Simulation summary

At the rev-vdW-DF2 level, atomically adsorbed iodine on CO-covered CoSi2(111) (Si-terminated, initial CO coverage 3.6/nm²) (surface cell area 1.12 nm²) shows a nearest-neighbour I_ads–Co_surf distance of 2.71 Å and a nearest-neighbour I_ads–Si_surf distance of 2.72 Å.